First-principles data

- Ba3YSe4 (space group No. 65): r²SCAN+rVV10 nearest-neighbour bond length d(Y–Se) 2.95 Å, nearest-neighbour bond length d(Ba–Se) 3.19 Å